Nb2V4MoMn (Cmmm) was studied in BEEF-vdW (remark: doubtful: it includes the strain energy of another functional's geometry), where its energy of mixing ΔE_mix (reference states: Nb6MoMn and V6MoMn, both in space group Cmmm) equals 39.60 meV per atom.